Calculated properties

Br6 Ga1 Tl1 U1 in P$\bar{3}$1c | r²SCAN+U shifted to the HSE06 gap | refractive index extrapolated to infinite wavelength 1.93 | ε$_{inf}$ 3.72 | index of refraction n for 589 nm light 2.01 | long-wavelength refractive-index anisotropy 0.061 | double refraction for 589 nm light 0.082 | direct absorption onset at α = 1 μm⁻¹ 2.60 eV
C$_{12}$H$_{12}$Br$_4$N$_2$O$_4$ in C2/c | r²SCAN+rVV10 shifted to the HSE06 gap | refractive index extrapolated to infinite wavelength 1.77 | ε$_{inf}$ 3.14 | index of refraction n for 589 nm light 1.81 | long-wavelength refractive-index anisotropy 0.093 | double refraction for 589 nm light 0.102 | ν$_d$ 31